Calculated properties

BiCu(PO4)2 (space group P21/m, no. 11) by HSE06 -> sizes of the largest moments within atomic spheres (Cu) 0.78 μB, sizes of the largest moments within atomic spheres (O) 0.12 μB
Pb2ZnFeO6 (space group R3, no. 146) by HSE06 -> sizes of the largest moments within atomic spheres (Fe) 3.96 μB, sizes of the largest moments within atomic spheres (Pb) 0.13 μB, sizes of the largest moments within atomic spheres (O) 0.11 μB
CeYbS3 (space group Cmcm, no. 63) by HSE06 -> sizes of the largest moments within atomic spheres (Ce) 0.97 μB, sizes of the largest moments within atomic spheres (Yb) 0.97 μB
K2CeInCl8 (space group P2/m) by HSE06 -> sizes of the largest moments within atomic spheres (Ce) 0.98 μB
Li3Fe2(AsO4)3 (space group P21/c, no. 14) by HSE06 -> sizes of the largest moments within atomic spheres (Fe) 4.07 μB, sizes of the largest moments within atomic spheres (O) 0.10 μB
Cu2CdTe3O8Cl2 (space group P2/c) by HSE06 -> sizes of the largest moments within atomic spheres (Cu) 0.74 μB
HfGeMoO6 (space group P42nm, no. 102) by HSE06 -> sizes of the largest moments within atomic spheres (Mo) 1.09 μB
Na5CoO2(CO3) (space group P2) by HSE06 -> sizes of the largest moments within atomic spheres (Co) 1.84 μB
Sc6ZrSe8 (space group Fm-3m, no. 225) by HSE06 -> sizes of the largest moments within atomic spheres (Zr) 0.20 μB
Tl5MnCl8 (space group Cmmm, no. 65) by HSE06 -> sizes of the largest moments within atomic spheres (Mn) 3.75 μB
CsMnTiOF5 (space group Imma, no. 74) by HSE06 -> sizes of the largest moments within atomic spheres (Mn) 4.23 μB
C18H14Cl4CuN4O10 (space group P-1, no. 2) by HSE06 -> sizes of the largest moments within atomic spheres (Cu) 0.79 μB
TbCr3(BO3)4 (space group R32, no. 155) by HSE06 (remark: 4f moments left out) -> sizes of the largest moments within atomic spheres (Cr) 2.46 μB
CeCoSiH (space group P4/nmm, no. 129) by HSE06 -> sizes of the largest moments within atomic spheres (Co) 1.32 μB, sizes of the largest moments within atomic spheres (Ce) 0.92 μB
CsNa2Fe3(P2O7)2Cl (space group C2/c, no. 15) by HSE06 -> sizes of the largest moments within atomic spheres (Fe) 3.46 μB
Sr3NiScO6 (space group C2/c) by HSE06 -> sizes of the largest moments within atomic spheres (Ni) 0.88 μB